With r²SCAN with HSE06 band edges, we obtain for a gold-for-silicon substitution (Au_Si) in silicon carbodiimide nitride (Si2CN4) (Aea2) (remark: spin-orbit coupling matters here, and is left out; less sure for a partly filled d or f shell; an unsure finite-size correction; the host's gap may be too narrow) a (2-/3-) charge transition level above the VBM of 3.98 eV and a (2-/3-) charge transition level below the CBM of 1.79 eV.
Calculations on an excess Co atom in non-crystalline Al3O3N (average of the lowest-energy sites of the cells) with PBEsol on r²SCAN geometries (remark: not checked against measurements; a learned potential made the glass; inside a band) yield a (0/1-) charge transition level above the VBM of 3.46 eV.
With DD-RSH-CAM + a hydrogenic model with r²SCAN's band mass, we obtain for a germanium-for-bismuth substitution (Ge_Bi) in BiSbTe3 (P2/m) (ordered alloy) (remark: an unsure finite-size correction; spin-orbit coupling matters here, and is left out; this method missed its lab check) a (0/1-) charge transition level above the VBM of 0.00 eV and a (0/1-) charge transition level below the CBM of 0.47 eV.
Calculations on a vanadium-for-molybdenum substitution in 3R-molybdenum disulphide (R3m) with DD-RSH-CAM + a hydrogenic model with r²SCAN's band mass (remark: less sure for a partly filled d or f shell; this method missed its lab check) yield a (0/1-) charge transition level above the VBM of 0.08 eV and a (0/1-) charge transition level below the CBM of 1.24 eV.
With HISS, we obtain for the germanium-carbon pair (Ge_Si–C_Si) in α-quartz silicon dioxide (N↑ − N↓ equivalent to 0 μB at q = 0 and 1 μB at q = -1) (remark: one charge is never the lowest (negative U); this method missed its lab check) a (0/1-) charge transition level above the VBM of 7.69 eV and a (0/1-) charge transition level below the CBM of 1.29 eV.
With G₀W₀@r²SCAN + r²SCAN relaxation energies, we obtain for a cerium-for-aluminum substitution (Ce_Al) in rhombohedral perovskite LAO (remark: less sure for a partly filled d or f shell; r2SCAN misplaces the host's 4f levels; the host's gap may be too narrow; not converged with the cell's size; not checked against measurements) a (1+/0) charge transition level above the VBM of 4.50 eV.
Calculations on a rhenium-for-silicon substitution (Re_Si) in zirconium orthosilicate (ZrSiO4) (I41/amd) with G₀W₀@r²SCAN + r²SCAN relaxation energies (remark: spin-orbit coupling matters here, and is left out; less sure for a partly filled d or f shell; the host's gap may be too narrow; not converged with the cell's size; not checked against measurements) yield a (3+/2+) charge transition level above the VBM of 1.68 eV.
With r2SCAN, we obtain for B on Si's site next to vanadium (V, which isn't a vacancy) on Si's site in 4H-SiC (P63mc) (in its lowest form at each charge) (remark: not checked against measurements) a (0/1-) charge transition level above the VBM of 1.42 eV, a pressure dependence of the (0/-1) level above E_V, d(E_T − E_V)/dP of 11 meV/GPa and a pressure coefficient of the depth of the (0/-1) charge transition level below the conduction band edge of -9 meV/GPa.
Calculations on cobalt at an interstitial site (Co_i) in Al7BN8 (Cm) (ordered alloy) with HSE06 (remark: a lower state may be missing; less sure for a partly filled d or f shell; the host's gap may be too narrow; this method missed its lab check) yield a (2+/1+) charge transition level above the VBM of 0.81 eV, a (2+/1+) charge transition level below the CBM of 4.23 eV, a (1+/0) charge transition level above the VBM of 2.68 eV, a (1+/0) charge transition level below the CBM of 2.36 eV, a (0/1-) charge transition level above the VBM of 4.43 eV and a (0/1-) charge transition level below the CBM of 0.62 eV.
Calculations on gold at an interstitial site (Au_i) in Al2SbAs (P-4m2) (ordered alloy) with DD-RSH-CAM (remark: a lower state may be missing; spin-orbit coupling matters here, and is left out; less sure for a partly filled d or f shell; this method missed its lab check) yield a (1+/1-) charge transition level above the VBM of 1.14 eV and a (1+/1-) charge transition level below the CBM of 0.28 eV.
With HSE06, we obtain for a beryllium-for-aluminum substitution (Be_Al) in Al8SbAs7 (F-43m) (ordered alloy, 16e site, 3 As + 1 Sb neighbours at a mean 2.49 Å) (remark: may be too deep; not checked against measurements) a (0/1-) charge transition level above the VBM of 0.24 eV and a (0/1-) charge transition level below the CBM of 1.42 eV.
Calculations on the beryllium-beryllium pair (Be_C–Be_C) in diamond (carbon) (most favourable atomic arrangement for each defect charge) with DD-r²SCAN yield a (1-/2-) charge transition level above the VBM of 1.89 eV, a pressure dependence of the (-1/-2) level above E_V, d(E_T − E_V)/dP of 5 meV/GPa and a pressure coefficient of the depth of the (-1/-2) charge transition level below the conduction band edge of 1 meV/GPa.